DFT results

TiSnS3Te (P3m1, No. 156) ((0001) in-plane biaxial strain of -0.5%) was studied in PBE+D3(BJ), where its V/N equals 22.3 Å3/atom.
Within vdW-DF2, AgH4YO4 (P2/m, No. 10) (remark: doubtful) is found to have a direction-averaged hole mass mh (harmonic mean) of 2.454 m_e.
MnCoTe2 (Pmma, No. 51) was studied in DFT-PBEsol, where its DOS near EF (about ±0.2 eV) equals 0.863 states/eV per atom, its spin polarisation near the Fermi level equals -0.76 % and its max. atomic spin moment ms equals 2.626 μB.
Within optB86b-vdW, CoZn (P-6m2, No. 187) is found to have a net magnetization of 0.62 μ_B/atom.
Within DFT-PBEsol, InPOF5 (C2/m) is found to have a volumetric mass density of 3.769 g/cc, a mean nearest-neighbour (NN) spacing of 1.759 angstrom, a unit-cell edge length a of 8.774 angstrom, a lattice constant b of 6.756 angstrom, a lattice parameter c of 8.292 angstrom and a lattice angle β of the conventional cell of 113.0 degrees.
Within DFT-PBEsol, BaPbZr2O6 (Cm, No. 8) (-2.25% biaxial strain in (100), no Poisson relaxation) (remark: doubtful) is found to have a direction-averaged hole mass mh (harmonic mean) of 1.590 m_e and a strain-induced change in total energy of 17.93 meV per atom.
Within DFT-PBEsol, a sheet of ReSSe is found to have a DOS near EF (about ±0.2 eV) of 0.443 states/eV per atom.
Within DFT-PBEsol, MnFePtNi5 (P4/mmm, No. 123) is found to have a V/N of 11.4 Å3/atom.